First-principles data

## Mn at the grain boundary of a Σ7 (321)[-111] symmetric tilt bicrystal of fcc Ir, 1.21 at/nm² of solute
PBEsol results
remark: the same calculation in r2SCAN missed its lab check; the functionals disagree on the sign
segregation energy from its most stable site in bulk Ir (negative if bound) (most stable site): 0.03 eV